A (100) film of Ru-Rh compound Ru₅Rh (~12 Å thick ({10-11} of the parent hexagonal lattice), outermost Ru replaced by Ag) was studied in r2SCAN, where its electron work function equals 4.87 eV.
Within r²SCAN+D3(BJ)-ATM, the (11-20) facet of SrRh₂O₆ (strontium rhodium oxide) (P-31m, trigonal) (thickness t = 10.4 Å) is found to have an electron affinity χ of 5.70 eV.